Computed values

crystal & symmetry & system & theory & remark & result \\
\hline
ordered ZnTe$_{0.25}$Se$_{0.75}$ & #31 & - & DD-r2SCANH with spin-orbit coupling & - & calculated band gap 2.58 eV \\
Ni4TiGeO8 & Immm & temperature: 300 & Boltzmann equation in r2SCAN+U & without scattering by spins & average κ$_{lat}$ (r2SCAN+U, 300 K) 8.16 W m⁻¹ K⁻¹; lattice thermal conductivity along the least conductive direction at 300 K (BTE, r2SCAN+U) 6.76 W m⁻¹ K⁻¹; r2SCAN+U Boltzmann-transport phonon thermal conductivity anisotropy factor (highest/lowest direction) at T = 300 K 1.60 \\
Sr$_{4}$LaO(BO$_{3}$)$_{3}$ (20$\bar{1}$) surface & #8 & - & r2SCAN & - & surface energy 0.66 J/m2 \\
CsCo$_{3}$O$_{6}$ & #12 & - & r2SCAN & - & formation enthalpy -1.38 eV/atom \\